Calculated properties

[PBEsol on HSE06 geometries] sapphire (Al2O3), germanium dopant on an aluminum site (Ge_Al), charge -2, spin 1/2, about C3 symmetry, nucleus: Al with 6 O at 1.84 to 2.00 Å, 4.52 Å from the atom with the most spin, mean of 3 alike (remark: this charge is never the stable one): ²⁷Al nuclear quadrupole coupling constant (NQCC) = 2.34 MHz, Voronoi atomic spin population ρ = 0.003 electrons